{"formula": "a free-standing (001) film of 6 cation layers cut from monoclinic (P21/c) HfO2", "case": "with 1 NH3 taken up on each face per 26 Å² cell", "xc": "r²SCAN+rVV10", "remark": "not checked against measurements; sensitive to the arrangement of H; the k-mesh can miss a band edge", "electron affinity (from the bulk band edge, face with the higher vacuum level) [eV]": 1.97, "electron affinity (from the bulk band edge, face with the lower vacuum level) [eV]": 1.79}
{"formula": "Pca2_1 Hf0.5Zr0.5O2 (011) slab in vacuum (8 cation layers)", "case": "polar c axis, layer-by-layer Hf/Zr ordering, 4 adsorbed H2O per face per 37 Å² surface unit cell", "xc": "one-shot HSE06 on r²SCAN+rVV10 orbitals and geometries", "remark": "not checked against measurements; some molecules are loosely bound and turn easily; sensitive to the arrangement of H; the k-mesh can miss a band edge", "electron affinity (from the bulk band edge, polarization's positive face) [eV]": -0.13, "electron affinity (from the bulk band edge, polarization's negative face) [eV]": 1.75}
{"formula": "a free-standing (111) film of 3 cation layers cut from polar orthorhombic (Pca21) ZrO2", "case": "polar axis c, with 4 H2O taken up on each face per 46 Å² cell", "xc": "one-shot HSE06 on r²SCAN+rVV10 orbitals and geometries", "remark": "not checked against measurements; some molecules are loosely bound and turn easily; sensitive to the arrangement of H; the k-mesh can miss a band edge", "electron affinity (from the bulk band edge, polarization's positive face) [eV]": 0.73, "electron affinity (from the bulk band edge, polarization's negative face) [eV]": 1.23}